Task: estimate the DFT-PBEsol result for an adsorbed W monomer on C-modified Ru(0001) (¼ ML C) (remark: not checked against measurements; the adatom is metastable, as it's lower once it enters or rearranges the surface; it may sink or react before it hops; the added element's arrangement is assumed).
Answer: minimum activation energy for surface diffusion by hopping 1.176 eV

Q: What does DFT-PBEsol give for an individual Co adatom on Mo(110) at +3% (tensile) in-plane biaxial strain (remark: not checked against measurements; functionals disagree on its spin)?
A: The minimum activation energy for surface diffusion by hopping is 0.514 eV.